Calculated properties

formula & symmetry & method & ionization potential (IP) [eV] \\
\hline
Cs2MoSiN4 (110) surface & F-43m, no. 216 & r2SCAN meta-GGA & 2.61 \\